Simulation summary

r²SCAN predicts that Sr3Al2 (Cmmm) has a fractional change in magnetic moment per fractional change in volume of -1.34 and an inverse volume compressibility of 22.9 GPa.